{"formula": "B1 Li1 O2", "sg": "R3", "xc": "r²SCAN", "net magnetic moment [μB per atom]": 0.00}
{"formula": "Mg2 Nb8 O16 Ti1", "sg": "P2", "xc": "r²SCANh", "net magnetic moment [μB per atom]": 0.00}
{"formula": "Ca3 In1", "sg": "P63/mmc", "xc": "r²SCAN", "net magnetic moment [μB per atom]": 0.21}
{"formula": "Hg1 Pd2 Sn3", "sg": "R3m", "xc": "r²SCAN", "net magnetic moment [μB per atom]": 0.00}
{"formula": "orthorhombic SrPbO3", "sg": "Pnma", "xc": "r²SCAN", "net magnetic moment [μB per atom]": 0.00}
{"formula": "Bi1 Fe1 O6 Sr2", "sg": "P21/c", "xc": "r²SCAN", "net magnetic moment [μB per atom]": 0.00}
{"formula": "Cu1 Mn1 Na1 O4", "sg": "Imma", "xc": "r²SCAN+U", "net magnetic moment [μB per atom]": 0.14}
{"formula": "Rb2MnTiBr6", "sg": "Pmma", "xc": "r²SCAN+U+rVV10", "net magnetic moment [μB per atom]": 0.00}
{"formula": "LaIrI", "sg": "P63/mmc", "xc": "r²SCAN+rVV10", "net magnetic moment [μB per atom]": 0.00}
{"formula": "B1 F6 Rb3", "sg": "P-421m", "xc": "r²SCAN", "net magnetic moment [μB per atom]": 0.00}
{"formula": "Cr1 Li1 S3 V1", "sg": "Fddd", "xc": "r²SCAN", "net magnetic moment [μB per atom]": 0.00}
{"formula": "Ba2 Br5 Rb1", "sg": "I4/mcm", "xc": "GGA-PBE", "net magnetic moment [μB per atom]": 0.00}